Crystal & Symmetry & Case & Functional & Result \\
\hline
monoclinic MgBrAt & C2/m & - & r2SCAN+D3(BJ) & unit-cell parameter a 14.69 Å; unit cell dimension b 4.096 Å; lattice constant c 6.952 Å \\
tetragonal Rh2CrSb & I4/mmm & - & DFT (r2SCAN) & unit-cell parameter a 4.103 Å; lattice constant c 7.247 Å \\
tetragonal CdBe4Te5 & I-4m2 & - & hybrid DFT (HSE06) & unit-cell parameter a 4.075 Å; lattice constant c 29.63 Å; mass density 5.309 g/cc; mean NN distance 2.488 Å; shortest interatomic distance d_min 2.446 Å \\
1T-TiS2 & P-3m1 & Ge substituting for S, 1 in 18 & r2SCAN+rVV10 & unit-cell parameter a 3.392 Å; lattice constant c 5.678 Å; average of the 3 shortest interatomic distances from the doping site 2.669 Å; ΔV/V (per-atom volumes) -2.136 % \\